First-principles data

Al3 Ni5 (space group Cmmm)
functional: r²SCAN
total EPC strength λ: 0.141
average distance an electron travels between collisions at 300 K: 14.40 nm

Al4 Ga1 N2 P3 (space group I-4m2), (001)-plane biaxial strain: -1.6%
functional: PET-OMat-S (machine-learned potential)
wavenumber of the lowest-lying optical phonon at the Brillouin zone centre (negative if imaginary): 88.28 cm-1

Mo5 Nb2 Ti1 (space group I4/mmm)
functional: LDA (VWN)
N(E) within ~0.2 eV of E_F: 0.760 states/eV per atom

Al1 O4 Ta1 (space group Cmmm), lattice fixed to that of GaTaO4
functional: HSE06+BSE
binding energy E_b of the lowest-energy direct exciton: 0.644 eV
index of refraction at 589 nm (excitons included): 2.168